Computed values

compound & system & method & remark & result \\
\hline
Ru/o-ZrO$_2$/Ru stack in short circuit ((111)-oriented Pca2_1 film, (0001)-oriented metal) & 6 cation planes thick, hcp Ru strained to fit the film, abrupt single-domain model, polarization counted from cubic fluorite, with 1 O removed for each outermost cation at its top interface, at the top electrode & PBEsol on r2SCAN+rVV10 geometries & the same calculation in r2SCAN+rVV10 missed its lab check; includes any change in the interface's bonding & n-type Schottky barrier for P away from the electrode relative to P toward it 0.18 eV \\
Cu_Co at the Σ3 (112)[1$\bar{1}$0] STGB in fluorite-type CoSi$_2$ & solute coverage of 2.89 nm⁻² & PBEsol + Landauer transport & the same calculation in r2SCAN missed its lab check on pure metals' clean boundaries; the solute changed the boundary's structure; may not be converged & added area-specific resistance vs. the undoped boundary -0.37 fΩ m²; specific resistance 1.23 fΩ m²; mean electron reflection probability 50.2 %; ballistic Landauer conductance per unit area 0.4074 ×10¹⁵ S/m² \\